Computed values

Fe₇Co₂(101̄0) surface in P3̄m1, 3.4 Å film
functional: HSE03
electron work function: 3.95 eV

LaAuOS in Cmme, neutral Auᵢ, 32-atom cell, from the pure elements
functional: GGA-PBEsol
E_form: 3.14 eV

FePt₃Ga(001) surface in C2/c, 4.4 Å film
functional: GGA-PBEsol
density of states within about 0.2 eV of the Fermi energy: 0.665 states/eV per atom
spin polarisation in the vicinity of the Fermi level: -32.54 %
largest on-site spin moment: 3.229 Bohr magnetons

trivanadium tetrasulfide (V₃S₄) in C2/m
functional: PBEsol+SOC
density of states within about 0.4 eV of the Fermi energy: 0.562 states/eV per atom
largest on-site spin moment: 1.674 Bohr magnetons
highest atom-resolved orbital moment mL in absolute value: 0.023 Bohr magnetons

EuZn2 in Imma
functional: r²SCAN
calculated bandgap energy: 0.00 eV

SrPdP in I4₁md
functional: HISS
density of states within about 0.4 eV of the Fermi energy: 0.339 states/eV per atom

Ti₃RuZn₂, (101)-oriented film, about 9 Å thick ({310} on the underlying cubic axes), with Zr for the outermost Ti
functional: WC
density of states within about 0.2 eV of the Fermi energy: 0.776 states/eV per atom
spin polarisation in the vicinity of the Fermi level: -1.26 %

YCu3Ga2 in Cmmm, neutral Y vacancy, 36-atom cell
functional: GGA-PBEsol
density of states within about 0.4 eV of the Fermi energy: 0.395 states/eV per atom

Nb₂MoCo in Fm3̄m
functional: r²SCAN
density of states within about 0.4 eV of the Fermi energy: 0.630 states/eV per atom
spin polarisation in the vicinity of the Fermi level: 33.55 %
largest on-site spin moment: 1.491 Bohr magnetons

Y4AsP2 in P21/m, neutral As-on-P antisite, 28-atom cell
functional: r²SCAN
density of states within about 0.4 eV of the Fermi energy: 0.544 states/eV per atom

MnAl in P4/mmm, Pt substituting for Al, 1 in 16
functional: PBEsol+DMFT
maximum dynamically screened moment of a d shell in the paramagnetic state: 2.477 Bohr magnetons
highest instantaneous on-site magnetic moment of the d electrons: 2.905 Bohr magnetons

Sc₂Pt₄AlSi(010) surface in Amm2, 8.8 Å film
functional: optB88-vdW
density of states within about 0.2 eV of the Fermi energy: 0.448 states/eV per atom

In₂GeSTe₂(110) surface in I4mm, 5.9 Å film
functional: GGA-PBEsol
surface energy γ: 0.17 J m⁻²

Ir₃RhAl₄(100) surface in I4/mmm, 10.6 Å film
functional: HSE06
remark: doubtful: it includes the strain energy of another functional's geometry
surface energy γ: 2.12 J m⁻²

FePt₄Pd₄(110) surface in I4/mmm, 17.4 Å film
functional: HSE06
calculated bandgap energy: 0.00 eV

4Hb-tantalum(IV) selenide in P6₃/mmc, Br_{Se} (site 2 of 2), 1 in 32
functional: r²SCAN+SOC
remark: doubtful: the cells may differ in a second way, such as a distortion that only some of them made, so their differences needn't come from the stated change
density of states within about 0.4 eV of the Fermi energy: 0.461 states/eV per atom

Nb₄WAl in C2/m
functional: HSE12s
volume per atom: 17.2 Å3/atom

Ga4Al3N7 in Cm, Zn substituting for Ga (site 4 of 4), 1 in 8
functional: MACE-MPA-0 (machine-learned potential)
ΔE_sub: 1.57 eV

V₄CrMn in P4/mmm
functional: r²SCAN
density of states within about 0.4 eV of the Fermi energy: 0.857 states/eV per atom

ZrPt₇Ge₂ in Fmmm, Fe_{Pt} (10-fold site), 1 in 21
functional: SevenNet-l3i5 (machine-learned potential)
ΔE_sub: 0.85 eV

SrMn2C2 in I4/mmm, (100) surface, 3.5 Å film
functional: optB88-vdW
remark: doubtful: it includes the strain energy of another functional's geometry
surface energy γ: 1.86 J m⁻²

gadolinium orthoniobate (GdNbO₄) in C2/c, (110)-oriented surface, 14.4 Å film
functional: r²SCAN
total magnetic moment per atom: 1.17 μB/atom

perovskite calcium titanium trioxide in Pnma, Cu_{Ca}, 1 in 8
functional: SevenNet-0 (machine-learned potential)
ΔE_sub: 6.03 eV

ordered LaPSe₀.₂₅S₀.₇₅ in Pmn2₁
functional: r²SCAN
energy of mixing ΔE_mix (reference states: LaPS and LaPSe, both in space group Pnma): 3.767 meV/atom

HfTi2SiO8 in Imm2
functional: HSE06
calculated lowest direct band-gap energy E_dir: 3.442 eV

H₄MnSOCl₂ in C2
functional: r²SCAN+D3(BJ)
remark: doubtful
orientationally averaged effective hole mass (harmonic average): 1.528 m_0

ordered Cd₀.₅Hg₀.₅Te in P3m1
functional: PET-OMat-S (machine-learned potential)
volume per atom: 36.7 Å3/atom

Pb₃Sn₂SeTe₄(110) surface in I4/mmm, 6.3 Å film
functional: GGA-PBEsol
CBM depth below vacuum: 3.58 eV

Y₂Ni₄AuAs₃ in P4̄m2, neutral V_{Ni} (site 2 of 3), 30-atom cell
functional: LDA
density of states within about 0.4 eV of the Fermi energy: 0.609 states/eV per atom

Ca₂Au₃Zn₆(101̄0) surface in P6̄2m, 19.8 Å film
functional: HSE06
calculated bandgap energy: 0.00 eV

Sc₆As₃PS₂ in C2/m, neutral S_{As} (site 1 of 2), 36-atom cell, from the pure elements
functional: r²SCAN
E_form: -1.11 eV

IrCo₄Ni₃ in P3m1
functional: r²SCAN
wavenumber of the lowest-lying optical phonon at the Brillouin zone centre (negative if imaginary): 48.49 cm-1